Computed values

| formula | space group | case | functional | remark | result |
|---|---|---|---|---|---|
| cubic NbNiCuIn | F-43m | - | hybrid DFT (HSE06) | - | average volume per atom 14.9 Å³ per atom |
| Tl2CaGeS4 | I-42m | - | hybrid DFT (HSE06) | - | computed E_g (direct) 1.704 eV; directional harmonic mean hole mass ⟨1/m_h*⟩⁻¹ 0.642 m_0 |
| tetragonal K2SeI4 | I4/mmm | +3.38% [001]/[110] shear strain | r2SCAN+SOC | - | E_strain 0.563 meV per atom; stress in shear 0.123 GPa |
| tetragonal Hf2Cu2Si2AsP | P4mm | - | PET-OMat-S (machine-learned potential) | - | elastic stiffness c44 73.06 GPa; Poisson's ratio (Hill) 0.274; polycrystalline longitudinal sound velocity 5.077 km s⁻¹; v_t (polycrystal) 2.833 km s⁻¹; elastic Debye temperature θ_D 375.9 K |
| tetragonal TaPt3 | P4/mmm | - | DFT (PBEsol) | - | intrinsic resistivity at 300 K 10.4 micro-ohm cm |
| monoclinic Li2ZnThTe4 | P2/m | - | hybrid DFT (HSE06) | - | formation enthalpy -1.01 eV per atom |
| triclinic Sc4La3BiO12 | P1 | +2% equibiaxial strain in (001) | DFT (r2SCAN) | without LO-TO splitting | maximum zone-center phonon frequency (no LO-TO splitting) 674 1/cm |
| rhombohedral LiBiSSe | R3m | - | DFT (r2SCAN) | - | volumetric mass density 5.954 g/cc; average nearest-neighbor distance ⟨d_NN⟩ 2.784 angstrom; unit-cell parameter a 4.033 angstrom; c 19.43 angstrom; mean bond length between the Li site and its 6 nearest neighbours 2.791 angstrom |